DFT results

hydroxylated (101) face of α-cristobalite SiO₂ with 4.9 OH nm⁻² present as single silanols, band of the O-H stretch of hydrogen-bonded OH bonded to Si (one mode per cell) at the reacting site after the step Hf-O-H* + Zr(NMe2)4 → Hf-O-Zr(NMe2)3* + HNMe2 (earlier: HfCl4 binds at O-H and loses Cl as HCl, then H2O replaces the grafted group's Cl with OH, releasing HCl (three times)), supercell cross-section 1.6 nm² by r2SCAN+rVV10 (remark: not checked against measurements; the product may have lower forms) -> surface-normal component of the infrared intensity per cell 1300 km/mol